## Y2CuZnAs2O2 [P-4m2, tetragonal], V_Zn[0], 32-site supercell
HSE06 results
density of states N(E) averaged over approximately EF ± 0.4 eV: 0.235 states/eV per atom

## Mg3Cd3S5Se [Pm, monoclinic], Bi_Mg (site 3 of 3), sublattice concentration 1/6
PBEsol results
remark: doubtful: the moment doesn't fit the electron count, so bands are partly filled on this k-mesh
total magnetization of the cell: 0.778 μ_B
maximum local spin moment: 0.194 μ_B